Computed values

With rev-vdW-DF2//r2SCAN+rVV10, we obtain for MgCp2 adsorbed on bare bixbyite In2O3(111) (coverage 0.56 per nm², intact) (remark: not checked against measurements; partly dissociated, with a bond stretched by over 18%) an adsorption energy (negative if bound) of -1.69 eV.